Nb2Ag (space group I4/mmm) by GGA-PBEsol -> E_f 0.11 eV atom⁻¹
YFe2CoC (space group P4/mmm) by GGA-PBEsol -> E_f -0.12 eV atom⁻¹